First-principles data

Calculations on the reaction Si-N + H2O → Si-OH + H-N of one molecule with one Si-N bond in amorphous SiOCN (hydrogen content 11 at.%, cell composition Si40O40N18C10H14) (lowest-lying among such bonds considered) with rev-vdW-DF2 on r²SCAN+rVV10 geometries (remark: barely checked against measurements; the glass is a bond-switching model; probably about 0.2 eV too low, to judge by coupled cluster on molecules; the attacked bond doesn't fully break) yield a TS energy (relative to the isolated molecule and bare glass) of 0.21 eV. With PBEsol ΔSCF on r²SCAN+rVV10 geometries, we obtain for a C atom (in C13H17HfO; bonded to 3 H and C; C-C 1.47 Å) of reacted Hf(MeCp)2Me(OMe) (split into C13H17HfO (on Ru) and CH3 (on Ru)) on Ru(0001) (clean surface) (coverage = 0.63/nm2) (remark: not checked against measurements; other products may be lower) a core-level C 1s binding-energy shift (relative to C bonded to 3 H and C in gaseous Hf(MeCp)2Me(OMe), after adding the adsorbate-free surface's work function) of -0.61 eV. Calculations on Al-site Co in the Σ5 (310)/[001] symmetric tilt GB of NiAl with the CsCl structure (areal solute density 3.86 atoms/nm²) with r²SCAN + Landauer transport (remark: this method missed its lab check on pure metals' clean boundaries; the functionals differ widely on the added resistance; what a magnetic solute adds depends strongly on the functional; may not be converged) yield a specific resistance of the spin-up channel of 1.09 fΩ m² and a spin-down resistance-area product of 1.24 fΩ m². Calculations on a Cl atom (in a molecule with no bond to the surface; bonded to 2 F) of intact adsorbed ClF3 on clean amorphous InGaZnO4 surface (coverage = 0.86/nm2) with r²SCAN on r²SCAN+rVV10 geometries (remark: one small patch, and a learned potential made the glass; partly dissociated, with a bond stretched by over 18%; at best metastable, as a reacted form is lower) yield a Bader atomic charge q(Cl) in the electronic ground state of 1.20 e. With TASK, we obtain for an O vacancy near the interface of Al2O3 on cation-terminated In0.5Ga0.5As(001) (5.8 Å into the amorphous Al2O3 from interface 2, the lower cation-terminated (001) face of In0.5Ga0.5As against Al2O3, at a site bonded to 3 Al) (remark: one site in one model; a nearby site is lower; a lower state of another sort isn't counted; not converged with the cell's size; a lower structure may be missing; the same calculation in HSE06 missed its lab check) an energy of the +2/0 transition level relative to the valence-band edge of In0.5Ga0.5As of 0.44 eV. With RPBE on rescaled r²SCAN geometries, we obtain for a free-standing 0.45 nm diameter [001] nanowire of Ru2Si (Pnma) (modeled as a periodic Ru6Si3 cell of 9 atoms) (remark: not checked against measurements; partly reconstructed from the ideal cut) a per-atom excess energy E_exc vs. bulk (0 K) of 1.656 eV atom⁻¹ and an effective surface energy γ_eff at 0 K (excess energy per nominal area) of 2.24 J m-2. Calculations on Mo(CH2CHCHCH2)* + O* -> Mo* + CH2CHCH(CH2)O* on molybdenum(110) with harmonic transition-state theory on rev-vdW-DF2 (remark: this method missed its lab check on barriers; the path may rise further; a much lower path may exist; only an estimate, as no saddle converged) yield a log₁₀(k1/s⁻¹), forward step, per site with θ = 1 for each adsorbed reactant, T = 200 °C of -18.3, a log₁₀(k1/s⁻¹), forward step, per site with θ = 1 for each adsorbed reactant, T = 300 °C of -12.8, a log₁₀(k1/s⁻¹), forward step, per site with θ = 1 for each adsorbed reactant, T = 400 °C of -9.0 and a log10 of the reverse rate coefficient in s⁻¹ per surface site at 300 °C, for unit coverages of the reacting species of 4.7. Calculations on one W atom on free-standing monolayer 1T-PtS2 with one S vacancy in the upper face (where it lands from above, in a periodic sheet of 47 atoms) with r²SCAN+rVV10 yield a HOMO energy relative to the vacuum level on the atom's side of -5.64 eV and a lowest unoccupied level relative to vacuum on the atom side of -5.06 eV. With LDA, we obtain for polar orthorhombic (Pca21) ZrO2 with Ce on 9.38% of the cation sites (stress-free, one quasi-random Zr29Ce3O64 cell, uniform polarization reversal with oxygen crossing the cation planes, through Pbcm) (remark: the same calculation in r2SCAN+rVV10 missed its lab check; real films switch at far lower fields) an intrinsic coercive field from the maximum slope of the switching path, forward of 14.0 MV/cm and an ideal coercive field from the steepest point of the switching energy profile, backward of 13.8 MV/cm. Calculations on the etch step (*Si)SiF3 + HF(g) → *SiH + SiF4(g) (HF breaking the last Si-Si back bond; once the site has reacted with 2 F2; Ge in place of one of the site's Si neighbours) on Si(100)-(2×1), with one F on each dimer atom (1.18 nm² cell) with rev-vdW-DF2//r²SCAN+rVV10 (remark: not checked against measurements) yield a pre-reaction adsorption energy, negative for a bound state of -0.20 eV, an E_rxn, isolated reactants to isolated products of -1.31 eV, an energy of reaction from the isolated reactants to the adsorbed products, without desorption of -1.63 eV and a desorption energy of the product molecule of 0.32 eV. With r2SCAN, we obtain for a V_O in a stack of (001) m-HfO2 between (001) TaC electrodes (in monoclinic HfO2, 4.7 Å from the outermost electrode layer at interface 2, site with 3 Hf nearest neighbours, areal density 7.5×10¹³ cm⁻²) (remark: one site in one model) a number of electrons transferred from the defect to the electrode (Bader) of 0.46 and a shortest distance across the vacancy, Hf-Hf of 3.39 Å. Calculations on the reaction Zn(NMe3)* + 2 Cl* → Zn vacancy + ZnCl2(NMe3)(g) at a top Zn atom (originally bonded to 4 Cl) on (100) facet of δ-ZnCl2 (1.82 nm^2 surface supercell) with HSE06-D3(BJ)//r²SCAN+rVV10 (remark: not checked against measurements) yield an E_des of the etch product of 2.41 eV. With r²SCAN + spin-orbit coupling, we obtain for hafnium diphosphide (Pnma) (geometry optimized at the r²SCAN level, axis convention b < a < c) a Sharvin conductance per unit area through the (111) plane of 0.128 ×10¹⁵ S/m². With a collision-limit estimate on CCSD(T)//PBE0-D3(BJ), we obtain for the gas-phase reaction GaPhCl2 → GaCl2 + Ph (remark: not checked against measurements) an upper limit of log10 k∞ (k∞ in s⁻¹) at 200 °C of -20.9, an upper limit of log10 k∞ (k∞ in s⁻¹) at 300 °C of -13.8 and an upper limit of log10 k∞ (k∞ in s⁻¹) at 400 °C of -8.8. Calculations on H replacing F in tetragonal magnesium difluoride with r2SCAN yield a Bader charge of the H atom in charge state +2 of 0.73 e and a Bader charge of the H atom in charge state 0 of -0.80 e. Calculations on gaseous MgCl(OiPr) (name: chloro(isopropoxo)magnesium) with ωB97M-V//ωB97X-D3(BJ) yield a ΔE for cation relaxation from the neutral equilibrium structure of -0.45 eV and an anion relaxation energy (E_relaxed − E_neutral geometry) of -0.46 eV. With rev-vdW-DF2, we obtain for Ni substituting for Hf in free-standing monolayer 1T-HfS2 (remark: such values missed their lab check) a trap level Et − Ev (0/-) of 0.77 eV, a trap depth Ec − Et (0/-) of 0.45 eV, a vacuum-aligned ε(0/-1) of -5.75 eV, a trap level Et − Ev (-/2-) of 1.34 eV, a trap depth Ec − Et (-/2-) of -0.12 eV and a vacuum-aligned ε(-1/-2) of -5.18 eV. Calculations on Se on N's site in wurtzite AlN (P63mc) (charge +1) with HSE06 (partly with r²SCAN force constants) + T-matrix (remark: not checked against measurements; the defect's scattering is probably a little low; a weak resonance can come from the cell's size) yield a frequency of resonant phonon scattering of 3.8 THz. Calculations on an O atom (bonded to 1 Si at 1.65 Å and 2 Hf at 2.07 to 2.27 Å; 0.1 Å into the amorphous SiO2 from the interface) in a stack of amorphous Hf0.5Zr0.5O2 on amorphous SiO2 with HSE06 (remark: one small model of the interface) yield an O IAO charge (ground state) of -0.85 e. Calculations on interfacial Ag in the Cu(111)/Ti-TiN(111) coincidence interface (Ti-terminated TiN) (0.66 nm² of interface per solute atom, surface cell ratio 4:3, relative rotation 30°, residual TiN strain -2.4% / -2.4%) with RPBE (remark: the same calculation in r2SCAN missed its lab check; an idealized interface, with no sites tried inside the TiN; the conductor would break within itself first) yield an effect of solute on work of separation, per solute atom, Rice-Wang (positive = cohesion-enhancing, negative = embrittling), Cu-side fracture surface carrying the solute of -0.41 eV. Calculations on an O vacancy with added NH near the interface of amorphous SiO2 on amorphous InGaZnO4 (6.4 Å into the amorphous InGaZnO4 from interface 1) with HISS (remark: one site in one model; not checked against measurements) yield an EB vs. free NH radical, positive if bound, constant charge +1 of 3.71 eV, an EB vs. free NH radical, positive if bound, constant charge 0 of 4.89 eV and a binding energy with respect to the gas-phase NH radical (positive when bound) for EF at the conduction band edge of amorphous InGaZnO4 of 4.89 eV. Calculations on gaseous MoF2Cl⁺ (triplet, cation of: chlorodifluoromolybdenum) with ωB97X-D3(BJ) yield a Mo(center)–F(ligand) distance of 1.770 Å, a distance between the molybdenum and chlorine atoms of 2.161 Å, an angle between the Mo–Cl and Mo–F bonds of 112 degrees and a ∠F–Mo–F of 137 degrees. Calculations on gaseous HfCpMe (name: (cyclopentadienyl)(methyl)hafnium) with r²SCAN-D4//ωB97X-D3(BJ) (remark: not checked against measurements) yield a vertical ionization energy of 6.49 eV, an IP_ad of 5.92 eV, an EA_v of 0.44 eV, an adiabatic EA of 0.46 eV and a VDE of the anion of 0.45 eV. With PBEsol on rescaled r²SCAN geometries, we obtain for N trapped at a vacancy in Ir (Fm-3m) (vacancies in equilibrium, under 1 bar of N2, if no compound forms) (remark: not checked against measurements) a log₁₀ solubility of N (N/host atomic ratio) at 100 °C of -53.3, a log₁₀ solubility of N (N/host atomic ratio) at 400 °C of -31.1 and a log₁₀ solubility of N (N/host atomic ratio) at 800 °C of -20.8.